DFT results

Task: estimate the rev-vdW-DF2 with HSE06 band edges result for Si-site vanadium in 3C-SiC (F-43m, no. 216) (each chemical potential set to the energy per atom of the pure element) (remark: not checked against measurements).
Answer: formation energy for E_F in the middle of the band gap 1.83 eV and energetically most favorable charge state, Fermi level halfway between VBM and CBM 1 e